Calculated properties

| Compound | Method | Nearest-neighbor Ir distance at the step foot [angstrom] | Bader charge at the step's foot [e] | Absolute Hirshfeld spin magnetic moment at the base of the step [μB] |
|---|---|---|---|---|
| one Cr adatom at the triangular-microfaceted B step of the Ir(111) surface | r2SCAN+rVV10 | 2.50 | 0.92 | 3.67 |